compound; space group; functional; elastic stiffness coefficient c44 [GPa]; Poisson's ratio νH in the Hill approximation; polycrystalline P-wave velocity [km s⁻¹]; polycrystalline transverse sound velocity [km s⁻¹]; Debye temperature from elastic constants [K]
ZrCu2Ga2; I4/mmm, tetragonal; MACE-MPA-0 (machine-learned potential); 56.45; 0.366; 4.668; 2.146; 287.0
TiNi2Si2; I4/mmm, tetragonal; MACE-MPA-0 (machine-learned potential); 89.67; 0.292; 6.985; 3.788; 533.5